At the DFT-HSE06 level, wurtzite ZnO [P63mc] (-0.8% biaxial strain in the (10-10) plane) shows a theoretical band gap E_g of 2.35 eV. As measured, unstrained ZnO (P63mc) has a band gap of 3.3 eV (298 K).